DFT results

[GGA-PBEsol] (101) Zn4AgBa5 surface (space group No. 123), 11.8 Å thick film: surface energy = 0.63 J/m2
[vdW-DF2] (11-20) Al3Pd4Hf surface (space group No. 166), 11.0 Å thick film: calculated band gap = 0.00 eV
[HISS] (11-20) Cu5NiRu2 surface (space group No. 156), 5.1 Å thick film: calculated band gap = 0.00 eV
[GGA-PBEsol] Al3CuY2 (space group No. 8) (remark: without LO-TO splitting): top optical phonon = 354 cm-1
[AM05] Cu2Y2P3 (space group No. 2), neutral P vacancy (V_P) (4-fold site), periodic cell with 28 atoms: density of states within about 0.4 eV of the Fermi level = 0.219 states/eV per atom
[r²SCAN] Pt3VS2Se6, two-dimensional (2D) nanosheet: largest spin moment on one atom = 1.293 μB
[vdW-DF3-opt2] Sn2Cd2PSb3 (space group No. 5) (remark: doubtful: the k-points may have missed a band edge, or a crossing of bands): calculated gap between filled and empty levels = 0.111 eV
[r²SCAN] (11-20) GaBP2 surface (space group No. 156), 8.7 Å thick film: surface energy = 0.46 J/m2